Calculated properties

Y2PtAs2, (11-20) film, about 8 Å thick (on the ordered crystal's own axes), with Pd for the outermost Pt; DFT (r2SCAN); electron affinity 3.56 eV
Br1 O2 Sr1 Tl1 in P2_1/m, #11, (010) face, 4.4 Å thick film; TASK; electron affinity 2.28 eV
Mo2 S7 Se3 W3 in Cm, #8, free-standing 2D crystal, 1L; HSE06+D3(BJ) (remark: doubtful); electron affinity 3.63 eV
Ba3 F3 N1 in P2_1/m, #11, (010) face, 6.0 Å thick film; hybrid DFT (HSE06); electron affinity 1.71 eV
zinc-blende cadmium selenide in F-43m, #216, (110) face, 6.5 Å thick film; PBE0@PBE; electron affinity 3.61 eV; vs expt.: CdSe (wurtzite, P63mc): electron affinity 4.95 eV (300 K)
F6 In1 Rh1 in C2/m, #12, free-standing 2D crystal, 3-layer; HSE12; electron affinity 4.79 eV
I1 Li2 O6 Y1 in R-3, #148, (11-20) face, 10.3 Å thick film; hybrid DFT (HSE06); electron affinity 4.45 eV
ZrSHCl in R3m, sheet, 1 layer; rev-vdW-DF2 (remark: doubtful); electron affinity 4.73 eV